We ran DFT (r2SCAN) on Cu5O4F in No. 15 and found that its magnetic moment per atom is 0.00 μ_B/atom.
We ran DFT (r2SCAN) on ErZrSbO5 in No. 2 (remark: 4f moments left out) and found that its magnetic moment per atom is 0.00 μ_B/atom.
We ran DFT-PBEsol on V2Mn2C3 in R-3m and found that its magnetic moment per atom is 0.00 μ_B/atom.
When Y2BeO4 in No. 139 is calculated with DFT (r2SCAN), the magnetic moment per atom is 0.00 μ_B/atom.
When SrAg2F4 in No. 129 is calculated with r2SCAN+rVV10, the magnetic moment per atom is 0.00 μ_B/atom.
We ran DFT (r2SCAN) on NbCo2Pt in No. 139 and found that its magnetic moment per atom is 0.00 μ_B/atom.
We ran r2SCAN+rVV10 on Au3SbS3 in R3c and found that its magnetic moment per atom is 0.00 μ_B/atom.
We ran DFT (r2SCAN) on perovskite KTaO3 and found that its magnetic moment per atom is 0.00 μ_B/atom.
When ZrMoGa3 in C2/m is calculated with DFT (r2SCAN), the magnetic moment per atom is 0.00 μ_B/atom.
When α-CF4 in C2/c is calculated with optB86b-vdW, the magnetic moment per atom is 0.00 μ_B/atom.
When Sr5Mo3O12 in No. 14 is calculated with DFT (r2SCAN), the magnetic moment per atom is 0.00 μ_B/atom.
We ran r2SCAN+U on Li3Cr4O8 in No. 1 and found that its magnetic moment per atom is 0.33 μ_B/atom.
We ran r2SCAN+U on Mn2VF6 in No. 162 and found that its magnetic moment per atom is 0.78 μ_B/atom.
We ran r2SCAN+U+rVV10 on Co3O2(TeO3) in No. 1 and found that its magnetic moment per atom is 0.08 μ_B/atom.
We ran HSEsol on RbPt2S3 in No. 166 and found that its magnetic moment per atom is 0.00 μ_B/atom.
We ran r2SCAN+rVV10 on In2AsN in No. 122 and found that its magnetic moment per atom is 0.00 μ_B/atom.